With DFT-r2SCAN, we obtain for MgCd₃Te₄ (Amm2) a net spin moment of 0.00 μB per atom.
Calculations on LiInSi₂O₆ (C2/c) with DFT-HSE06 yield a net spin moment of 0.00 μB per atom.
Calculations on C15 CaAl₂ (Fd-3m) with DFT-r2SCAN yield a net spin moment of 0.00 μB per atom.
Calculations on trigonal BaSi2 (P-3m1) with r²SCAN+rVV10 yield a net spin moment of 0.00 μB per atom.
With r²SCAN+rVV10, we obtain for 1T-TiSeS a net spin moment of 0.00 μB per atom.
Calculations on A15 Cr₃Ru with DFT-PBEsol yield a net spin moment of 0.00 μB per atom.
With r²SCANh, we obtain for Zn₁₅SnGe₁₆As₈P₂₄ (P1) a net spin moment of 0.00 μB per atom.
With r²SCAN+rVV10, we obtain for Hg₈Cd₃WTe₁₂ (P1) (remark: the magnetic order is undecided) a net spin moment of 0.00 μB per atom.
Calculations on TiWNi6 (P4/mmm) with DFT-r2SCAN yield a net spin moment of 0.00 μB per atom.
Calculations on Y₂Ru₂Al (Immm) with DFT-r2SCAN yield a net spin moment of 0.00 μB per atom.
With DFT-r2SCAN, we obtain for Mn11Pd21 (P4/mmm) a net spin moment of 0.66 μB per atom.
With DFT-r2SCAN, we obtain for Y₈Rh₅C₁₂ (C2/m) a net spin moment of 0.00 μB per atom.